1. a-HfO₂/1L-WS₂ heterostructure, W atom (bonded to 5 S at 2.37 to 2.42 Å; 2.4 Å from the defect's centre; 3.0 Å into the monolayer WS2 from the other interface) at an S vacancy (charge -1; spin moment 1 μB; 1.5 Å into the monolayer WS2 from the interface) in a stack: PBEsol ΔSCF on HSE06+D3(BJ) geometries (remark: atoms' shifts narrowly missed their lab check; one small model of the interface) initial-state contribution to the W 4f core-level shift relative to the same atom without the defect -0.72 eV, final-state component of the W 4f CLS vs. the same atom in the defect-free cell -0.07 eV